Simulation summary

r2SCAN+SOC run on ZrNi5 [Cmmm, No. 65] finished: volume = 12 Å3/atom
PET-MAD-S 1.6 (machine-learned potential) run on AlGa2B2P5 [R3m, No. 160], at 1.5 GPa finished: volume = 16 Å3/atom
TM run on ordered Sc0.25Ga0.25Al0.5N [Cmmm, No. 65], -1.2% uniaxial strain along [100] finished: volume = 9 Å3/atom
DFT (PBEsol) run on ZrPdIn2 [P4/mmm, No. 123] finished: volume = 19 Å3/atom
HSE06 hybrid DFT run on WMoIrNi [Pmmm] finished: volume = 14 Å3/atom
DFT (PBEsol) run on Cs2PdO2 [Cmc21, No. 36] finished: volume = 20 Å3/atom
TM run on ordered Cs0.5K0.5RbTe [P-3m1, No. 164] finished: volume = 41 Å3/atom
optB88-vdW run on ordered SnS1.5Te0.5 [Pm, No. 6] finished: volume = 26 Å3/atom
HSE06 hybrid DFT run on Ta10ZrV [C2/m] finished: volume = 18 Å3/atom
r2SCAN meta-GGA run on RbScZnBr3Cl3 [P1] finished: volume = 32 Å3/atom
DFT (PBEsol) run on AgCuIn2Te4 [I-42m], -2% biaxial strain in the (001) plane finished: volume = 31 Å3/atom
r2SCAN meta-GGA run on Mo2Cr3Fe [R-3m, No. 166], at 12 GPa finished: volume = 12 Å3/atom
r2SCAN+rVV10 run on SnTiS2Se2 [P3m1, No. 156], at 4 GPa finished: volume = 21 Å3/atom
rigid-ion Morse (force field) run on ordered Sn0.25Si0.75O2 [P-4, No. 81] (remark: doubtful) finished: volume = 20 Å3/atom
r2SCAN meta-GGA run on Mg6AuAg [I4/mmm, No. 139] finished: volume = 20 Å3/atom
HSE06 hybrid DFT run on GeMoO4 [I41md, No. 109] finished: volume = 10 Å3/atom